- ZnF/Ir(111) adsorption system: rev-vdW-DF2 shortest interfacial Zn–Ir bond, adsorbate Zn to surface Ir 2.62 angstrom, zinc–fluorine bond length in the adsorbate 1.76 angstrom